Q: What does HSE06 hybrid DFT give for TiTaGe (Pmmn) (remark: doubtful: it includes the strain energy of another functional's geometry)?
A: The enthalpy of formation is -0.51 eV/atom.

Task: estimate the r2SCAN meta-GGA result for Y4ZnSi3 (yttrium zinc silicide) (P4/mmm, #123).
Answer: mean density of states in a window of roughly ±0.2 eV centred on EF 0.723 states/eV per atom

Q: What does DD-r2SCANH give for wurtzite AlN (P63mc)?
A: The calculated minimum direct energy gap is 6.552 eV.
As measured, AlN (P63mc) has a band gap of 6.2 eV (wurtzite, 298 K).

Q: What does DFT (PBEsol) give for Cu3WAs2 (copper tungsten arsenide) (P-4m2, #115)?
A: The mean density of states in a window of roughly ±0.2 eV centred on EF is 0.305 states/eV per atom, the polycrystalline shear modulus in the Voigt-Reuss-Hill approximation is 39.22 GPa, the Hill-averaged Young's modulus is 108.2 GPa, the elastic stiffness c11 is 181.8 GPa, the elastic stiffness c12 is 117.7 GPa and the elastic stiffness c13 is 122.6 GPa.

Q: What does r2SCAN meta-GGA give for B2NP (P-4m2, #115) (4 GPa)?
A: The cell length a is 2.888 Å, the c lattice constant is 8.122 Å, the D_calc is 3.266 g cm⁻³, the mean NN distance is 1.741 Å, the minimum first-shell distance around N is 1.666 Å and the d_max from N to its first coordination shell is 1.680 Å.

Q: What does r2SCAN+rVV10 give for ordered W0.5Mo0.5Si2 (P4/mmm, #123)?
A: The mean density of states in a window of roughly ±0.4 eV centred on EF is 0.098 states/eV per atom.

Q: What does optB88-vdW give for MgHg3S2Te2 (R3m, #160) (biaxially strained by +2% in the (0001) plane) (remark: without LO-TO splitting)?
A: The highest optical phonon frequency at Γ is 268 cm⁻¹.

Task: estimate the r2SCAN meta-GGA result for Mg8SeSTe6 (Pm) (-1% uniaxial strain along [010]).
Answer: atomic volume 31.1 A^3/atom

Q: What does rVV10+U give for MnGa2S4 (I-4) (-3% biaxial strain in the (001) plane)?
A: The maximum atom-resolved spin moment is 4.497 μB.

Q: What does r2SCAN meta-GGA give for the Zr-Cu-Al compound ZrCu4Al (F-43m, #216)?
A: The mean density of states in a window of roughly ±0.2 eV centred on EF is 0.560 states/eV per atom, the isotropically averaged Drude plasma energy is 3.946 eV and the direction-averaged resistivity scaling figure of merit (ρ0λ) is 13.13 10⁻¹⁶ Ω m².

Q: What does r2SCAN meta-GGA give for Li6S2Se (I4/mmm, #139) (biaxially strained by -0.75% in the (001) plane)?
A: The lowest optical phonon frequency at Γ (imaginary shown as negative) is 122.9 cm⁻¹, the average electronic part of the relative permittivity is 3.769, the static refractive index n(0) averaged over directions is 1.942 and the Δn (ne − no) is 0.003.

Task: estimate the HSE06 hybrid DFT result for MgZr3N (magnesium zirconium nitride) (Pmmm, #47) (under uniaxial strain of -1.2% in the [100] direction).
Answer: lowest optical phonon frequency at Γ (imaginary shown as negative) 145.7 cm⁻¹

Q: What does HSE06 hybrid DFT give for Sc2SbSe (P4/mmm)?
A: The mean density of states in a window of roughly ±0.2 eV centred on EF is 0.314 states/eV per atom and the avg. Fermi velocity vF is 7.721 10⁵ m/s.

Q: What does r2SCAN+D3(BJ) give for Ra2AsI (R-3m, #166) (remark: without LO-TO splitting)?
A: The highest optical phonon frequency at Γ is 132 cm⁻¹.

Q: What does vdW-DF-C09 give for MoFe3Si2 (molybdenum iron silicide) (P4/mmm, #123) (under uniaxial strain of +1.6% in the [001] direction)?
A: The atomic volume is 11.2 A^3/atom.

Task: estimate the PET-OMAD-S (machine-learned potential) result for KIBr (C2/m).
Answer: enthalpy of formation -1.23 eV/atom